bilayer of GaSe-type GaInSe2 (Se-In-Ga-Se from the bottom) on ZrSe2 midway between AbC AccA and AbC BaaB stacking, sites labeled bottom to top, uppercase for anions and lowercase for cations, strained to the same lattice parameter
functional: HSE06-D3(BJ) on r2SCAN+rVV10 geometries
remark: not checked against measurements; sensitive to the layer spacing, which this method didn't relax
energy relative to AbC AccA stacking: 31.51 meV per unit cell

bilayer of GaSe-type GaInS2 (S-Ga-In-S from the bottom) on PtSe2 with its upper layer shifted 5/6 of the cell's long diagonal from AbC CbbC stacking, sites lettered bottom to top, anions in capitals, strained to a common lattice, AbC AccA at 1/3
functional: r2SCAN+rVV10
remark: not checked against measurements
energy relative to AbC AccA stacking: 51.56 meV per unit cell
interlayer distance between facing atomic planes: 3.538 Å
change in electrostatic potential from the bottom vacuum to the top vacuum: -342.8 mV